DFT results

Within r2SCAN, the (102) face of tetragonal Al2MgSiN4 in I-42m (terminated by 2 N, with MgAl2Si beneath) is found to have a surface energy of 2.41 J/m2.
The (111) face of monoclinic Mn2Ba2As2O in C2/m (Mn-terminated, with Ba beneath) was studied in r2SCAN, where its surface energy equals 0.61 J/m2.
Within r2SCAN, the (10-12) face of trigonal IrMgAsO6 in P-31c (terminated by 2 O, with O beneath) is found to have a surface energy of 0.92 J/m2.
The (001) face of monoclinic Y6Si2TeSe3 in C2/m (terminated by half a plane of Te, with Y beneath) was studied in r2SCAN+rVV10, where its surface energy equals 1.10 J/m2.
Within r2SCAN, the (001) surface of LaNiSb2 in P4/nmm (ending in half a plane of Sb over La) is found to have a surface energy of 0.82 J/m2.
Within r2SCAN, the (100) face of triclinic Al4Ba3O9 in P-1 (BaO-terminated, with Ba beneath) is found to have a surface energy of 0.73 J/m2.
Within r2SCAN+rVV10, the (100) face of orthorhombic SiS2 (S-terminated, with Si beneath) is found to have a surface energy of 0.13 J/m2.
The (010) face of monoclinic Tl4S3 in P21/c (terminated by half a plane of Tl, with S beneath) was studied in r2SCAN+rVV10, where its surface energy equals 0.37 J/m2.
The (110) surface of Ru2CrGe in Fm-3m (ending in Ru2CrGe over Ru2CrGe) was studied in r2SCAN, where its surface energy equals 2.41 J/m2.
Within r2SCAN, the (100) face of orthorhombic VBaO3Cl in Pnma (Ba-terminated, with O beneath) is found to have a surface energy of 0.50 J/m2.
Within r2SCAN+rVV10, the (11-20) face of rhombohedral Ge8Te7Se in R3m (terminated by half a plane of Ge2Te4, with Ge beneath) is found to have a surface energy of 0.45 J/m2.
Within r2SCAN, the (100) face of cubic IrLaSi in P213 (Ir-terminated, with La beneath) is found to have a surface energy of 1.58 J/m2.
Within r2SCAN+U, the (010) face of orthorhombic NiLa2O4 in Cmce (O-terminated, with La beneath) is found to have a surface energy of 1.12 J/m2.
Within r2SCAN+rVV10, the (001) face of orthorhombic SnGe4Te5 in Immm (terminated by half a plane of SnTe, with Ge beneath) is found to have a surface energy of 0.45 J/m2.
Within r2SCAN, the (112) face of tetragonal Co2TmB2C in I4/mmm (B-terminated, with TmCo2C beneath) is found to have a surface energy of 1.89 J/m2.
Within r2SCAN, the (130) face of orthorhombic CuGd2RbS4 in Cmcm (terminated by half a plane of Cu, with Rb beneath) is found to have a surface energy of 0.47 J/m2.
Within r2SCAN, the (0001) face of hexagonal PtGdP in P-6m2 (terminated by half a plane of Gd, with PtP beneath) is found to have a surface energy of 1.63 J/m2.
The (010) face of monoclinic MgSeO3·2H2O in P21/c (terminated by H (out of OH), with H, O (out of MgSeOH), O, O, MgSeH (out of MgSeOH), O, O (out of OH) and H beneath) was studied in r2SCAN, where its surface energy equals 0.49 J/m2.
Within r2SCAN, the (001) surface of MnP-type MoAs in Pnma (ending in As over Mo) is found to have a surface energy of 1.91 J/m2.
The (001) face of tetragonal SnMgHo in I4/mmm (Ho-terminated, with Sn beneath) was studied in r2SCAN, where its surface energy equals 0.84 J/m2.
Within r2SCAN+U, the (110) face of orthorhombic V2SiO4 in Pnma (terminated by 2 O, with SiO, O, V and 2 V beneath) is found to have a surface energy of 1.66 J/m2.
Within r2SCAN, the (111) face of cubic TiRb2F6 (Rb-terminated, with 3 F beneath) is found to have a surface energy of 0.11 J/m2.
The (01-1) face of triclinic Ga3In7 in P-1 (terminated by half a plane of Ga, with In beneath) was studied in r2SCAN, where its surface energy equals 0.48 J/m2.
Within r2SCAN, the (100) face of orthorhombic PdY2 in Pnma (Y-terminated, with Y and Pd beneath) is found to have a surface energy of 1.24 J/m2.
Within r2SCAN, the (10-11) face of rhombohedral TaZrC2 in R-3m (terminated by half a plane of Zr, with C beneath) is found to have a surface energy of 2.91 J/m2.
Within r2SCAN, the (010) face of monoclinic V2Cu3O8 in P21/c (terminated by O (out of CuO), with Cu (out of CuO), O, V, CuO4, V, O and CuO beneath) is found to have a surface energy of 0.88 J/m2.
Within r2SCAN, the (210) face of orthorhombic PdZrSi in Pnma (Si-terminated, with Zr beneath) is found to have a surface energy of 1.84 J/m2.
Within r2SCAN+rVV10, the (001) face of tetragonal Bi2Sr4O in I4/mmm (Sr-terminated, with Bi beneath) is found to have a surface energy of 0.49 J/m2.
The (110) face of orthorhombic Al6Re in Cmcm (Al-terminated, with 2 Al beneath) was studied in r2SCAN, where its surface energy equals 1.48 J/m2.
The (001) surface of K4P2S6·4H2O in P21/c (ending in O (out of SO) over S (out of SO) and 2 H) was studied in r2SCAN, where its surface energy equals 0.27 J/m2.
The (100) face of orthorhombic MgBaH4 in Cmcm (MgBaH4-terminated, with MgBaH4 beneath) was studied in r2SCAN, where its surface energy equals 0.49 J/m2.
Within r2SCAN, the (101) face of CeCo4B4-type Rh4YB4 (terminated by half a plane of Y, with B beneath) is found to have a surface energy of 2.23 J/m2.